First-principles data

| Compound | System | Theory | Remark | Thermochemical onset at 0 K [eV] |
|---|---|---|---|---|
| gas-phase ion-pair formation e⁻ + Ni(OH)(iPr-amd) → Ni(OH)⁻ + iPr-amd⁺ (rearranged) + e⁻ | iPr-amd: N,N'-diisopropylacetamidinato | r2SCAN-D4//ωB97X-D3(BJ) | not checked against measurements; a ground state's spin is unsure | 8.40 |
| gas-phase dissociative electron attachment e⁻ + Rh(iPr-amd)(C2H4) → Rh(C2H4) + iPr-amd⁻ | iPr-amd: N,N'-diisopropylacetamidinato | ωB97M-V//ωB97X-D3(BJ) | not checked against measurements | 1.24 |
| gas-phase dissociative ionization e⁻ + Nb(tBu)F4 → Nb(tBu)F3⁺ + F + 2 e⁻ | - | ωB97M-V//ωB97X-D3(BJ) | not checked against measurements | 12.29 |
| gas-phase dissociative ionization of WOCl4(thf) forming atomic Cl⁺ and the neutral THF adduct WOCl3(thf) plus 2 e⁻ | thf: tetrahydrofuran | r2SCAN-D4//ωB97X-D3(BJ) | not checked against measurements | 15.85 |
| gas-phase dissociative electron attachment e⁻ + ZnMe2(OMe2) → ZnMe(OMe2) + CH3⁻ | - | CCSD(T)//ωB97X-D3(BJ) | not checked against measurements | 3.22 |
| gas-phase dissociative electron attachment e⁻ + ScPhCl2 → ScPhCl⁻ (rearranged) + Cl | - | B2GP-PLYP-D3(BJ)//ωB97X-D3(BJ) | not checked against measurements | 4.36 |
| the gas-phase dissociative electron attachment e⁻ + Y(OAc)3 → Y(OAc)2 + OAc⁻ | - | PBE0-D3(BJ)//ωB97X-D3(BJ) | not checked against measurements | 2.86 |
| gas-phase dissociative electron attachment e⁻ + Hf(NHMe)(NMe2)3 → Hf(NMe2)3⁻ + NHMe | - | ωB97M-V//ωB97X-D3(BJ) | not checked against measurements | 4.25 |
| gas-phase dissociative ionization e⁻ + MgCp(NEt2) → Mg(NEt2)⁺ (rearranged) + Cp + 2 e⁻ | - | ωB97M-V//ωB97X-D3(BJ) | not checked against measurements | 10.17 |
| the gas-phase dissociative electron attachment e⁻ + GeF(hmds) → GeF⁻ + hmds | hmds: bis(trimethylsilyl)amido | r2SCAN-D4//ωB97X-D3(BJ) | not checked against measurements | 2.76 |
| gas-phase dissociative ionization e⁻ + MnCp(CO)(OH2) → MnCp(OH2) + CO⁺ + 2 e⁻ | - | PBE0-D3(BJ)//ωB97X-D3(BJ) | not checked against measurements; a ground state's spin is unsure | 15.15 |
| gas-phase dissociative electron attachment e⁻ + GaCl2(hmds) → GaCl(hmds) + Cl⁻ | hmds: bis(trimethylsilyl)amido | ωB97M-V//ωB97X-D3(BJ) | not checked against measurements | 0.73 |
| the gas-phase dissociative electron attachment e⁻ + In(OH)(Me-amd)2 → In(Me-amd)2 + OH⁻ | Me-amd: N,N'-dimethylacetamidinato | ωB97M-V//ωB97X-D3(BJ) | not checked against measurements | 2.24 |
| gas-phase dissociative electron attachment e⁻ + VHEt3 → VHEt2⁻ (rearranged) + C2H5 | - | r2SCAN-D4//ωB97X-D3(BJ) | not checked against measurements | 1.06 |
| the gas-phase dissociative electron attachment e⁻ + Ge(Me-amd)2 → Ge(Me-amd)⁻ (rearranged) + Me-amd | Me-amd: N,N'-dimethylacetamidinato | PBE0-D3(BJ)//ωB97X-D3(BJ) | not checked against measurements | 2.93 |
| neutral Cl loss channel in DEA to gaseous HfCl3(NH3) leaving HfCl2(NH3)⁻ as a loosely bound complex | - | r2SCAN-D4//ωB97X-D3(BJ) | not checked against measurements; another form is lower in this method | 4.96 |
| gas-phase dissociative ionization e⁻ + Ti(NMe2)4 → Ti(NMe2)3 + NMe2⁺ (rearranged) + 2 e⁻ | - | B2GP-PLYP-D3(BJ)//ωB97X-D3(BJ) | not checked against measurements | 9.37 |
| gas-phase dissociative electron attachment e⁻ + Sb(OH)(OiPr)2 → Sb(OiPr)2⁻ + OH | - | r2SCAN-D4//ωB97X-D3(BJ) | not checked against measurements | 2.56 |
| process e⁻ + Y(NCO)3 → Y(NCO)2⁻ + NCO (DEA, gas phase) | - | PBE0-D3(BJ)//ωB97X-D3(BJ) | not checked against measurements | 3.75 |
| gas-phase ion-pair formation e⁻ + TaCl4(hfac) → TaCl3(hfac)⁺ + Cl⁻ + e⁻ | hfac: hexafluoroacetylacetonato | r2SCAN-D4//ωB97X-D3(BJ) | not checked against measurements | 7.18 |
| gas-phase dissociative ionization e⁻ + Cu(nacnac)(OH2) → Cu(OH2)⁺ + nacnac + 2 e⁻ | nacnac: N,N'-dimethyl-2,4-pentanediiminato | ωB97M-V//ωB97X-D3(BJ) | not checked against measurements | 9.78 |
| gas-phase ion-pair formation e⁻ + LaCp2Br → LaCp2⁺ + Br⁻ + e⁻ | - | ωB97M-V//ωB97X-D3(BJ) | not checked against measurements | 6.12 |
| gas-phase ion-pair formation e⁻ + TiF2(NMe2)2 → TiF2(NMe2)⁻ + NMe2⁺ (rearranged) + e⁻ | - | PBE0-D3(BJ)//ωB97X-D3(BJ) | not checked against measurements; a ground state's spin is unsure | 8.42 |
| gas-phase dissociative ionization e⁻ + Hf(OMe)4(NMe3) → Hf(OMe)4 + NMe3⁺ + 2 e⁻ | - | r2SCAN-D4//ωB97X-D3(BJ) | not checked against measurements | 8.22 |
| gas-phase dissociative electron attachment e⁻ + Co(CO)(NO)(py) → Co(CO)(py) + NO⁻ | py: pyridine | r2SCAN-D4//ωB97X-D3(BJ) | not checked against measurements | 1.94 |
| the gas-phase dissociative electron attachment e⁻ + La(vinyl)3 → La(vinyl)2 + C2H3⁻ | - | B2GP-PLYP-D3(BJ)//ωB97X-D3(BJ) | not checked against measurements | 2.76 |
| gas-phase dissociative ionization e⁻ + ScEt2(NH2) → ScEt(NH2) + C2H5⁺ + 2 e⁻ | - | PBE0-D3(BJ)//ωB97X-D3(BJ) | not checked against measurements | 10.90 |
| the gas-phase dissociative electron attachment e⁻ + Sc(tBu)Cl2 → ScCl2 + tBu⁻ | - | ωB97M-V//ωB97X-D3(BJ) | not checked against measurements; unsure, as CCSD(T) disagrees | 2.71 |
| the gas-phase ion-pair formation e⁻ + LaCl2(OtBu) → LaCl2⁺ + OtBu⁻ + e⁻ | - | CCSD(T)//ωB97X-D3(BJ) | not checked against measurements | 9.28 |
| gas-phase ion-pair formation e⁻ + Mg(OH)(hfac) → Mg(hfac)⁺ + OH⁻ + e⁻ | hfac: hexafluoroacetylacetonato | r2SCAN-D4//ωB97X-D3(BJ) | not checked against measurements | 9.84 |
| gas-phase dissociative electron attachment e⁻ + GaCl3(NCMe) → GaCl2(NCMe) + Cl⁻ | NCMe: acetonitrile | CCSD(T)//ωB97X-D3(BJ) | not checked against measurements | 0.97 |
| the gas-phase dissociative ionization e⁻ + Co(CO)2(NO)(SMe2) → Co(CO)2(SMe2) + NO⁺ + 2 e⁻ | - | B2GP-PLYP-D3(BJ)//ωB97X-D3(BJ) | not checked against measurements; spin-contaminated | 11.29 |